Calculated properties

According to HSE06@PBE, RbLiTa2O6 [Pmm2] (+2% uniaxial strain along [100], other dimensions held) has a theoretical electronic band gap of 3.93 eV.

According to GGA-PBEsol, a sheet of PtSSe (+1% biaxial strain in its plane) has an average nearest-neighbor distance of 2.436 Å, a z_max − z_min of the atomic positions of 2.483 Å, a minimum first-shell distance around Pt of 2.414 Å and a longest Pt–neighbour distance in the first coordination sphere of 2.480 Å.

At the DFT-LDA level, ordered Co2In0.5Al0.5 [P-6m2, no. 187] shows a density ρ of 8.734 g/cc, an average nearest-neighbor distance of 2.359 Å, a lattice parameter a of 4.120 Å, a unit-cell edge length c of 4.883 Å and an average distance from the Al site to its 11 nearest neighbors of 2.536 Å.

At the r2SCAN+rVV10 level, Hf4ZrN5 [Immm] shows a DOS near EF (about ±0.2 eV) of 0.289 states/eV per atom.

At the r²SCAN level, ordered Hf0.5Zr0.5 [P-6m2, no. 187] (external pressure of 1.5 GPa) shows a mean atomic volume of 22.6 Å3/atom.

According to r²SCAN, CaHfFe4 [P-6m2, no. 187] (spin-unpolarized) has a DOS near EF (about ±0.4 eV) of 1.607 states/eV per atom.

According to PET-MAD-S 1.6 (machine-learned potential), KInBr2 [P-3m1, no. 164] (remark: without LO-TO splitting) has a maximum zone-center phonon frequency (no LO-TO splitting) of 135 cm^-1.

According to PET-OMat-S (machine-learned potential), CoNiIn [P3m1, no. 156] has an elastic stiffness coefficient c11 of 222.1 GPa, an elastic stiffness coefficient c12 of 109.9 GPa, an elastic stiffness coefficient c13 of 83.07 GPa, an elastic stiffness coefficient c33 of 241.6 GPa and an elastic stiffness coefficient c44 of 22.00 GPa.

At the GGA-PBEsol level, Cu2Sc2S3Se [C2, no. 5] (external pressure of 0.5 GPa) shows a lattice parameter a of 12.47 Å, a lattice parameter b of 5.502 Å, a unit-cell edge length c of 5.336 Å, a density ρ of 3.896 g/cc, an average nearest-neighbor distance of 2.334 Å and a minimum first-shell distance around Sc of 2.432 Å.

According to PET-OMAD-S (machine-learned potential), HfZrNbN3 [Imm2, no. 44] has a mean atomic volume of 11.2 Å3/atom.

At the GGA-PBE level, ordered Sn0.3Si0.7 [Imm2, no. 44] shows a theoretical direct band gap of 0.420 eV.

According to GGA-PBEsol, zinc-blende CuCl [F-43m, no. 216] (-1.5% isotropic strain within the (110) plane) has a strain energy per atom of 1.208 meV per atom and a mean in-plane stress (negative in compression) of -0.649 GPa.